First-principles data

revPBE+D3(BJ) run on ordered CdSe0.5S0.5 (space group P-4m2, No. 115) finished: mean atomic volume = 26.6 Å3/atom
r2SCAN run on AlBN2 (space group Pmc21, No. 26), (010) slab, thickness t = 20.1 Å finished: surface energy = 3.04 J m-2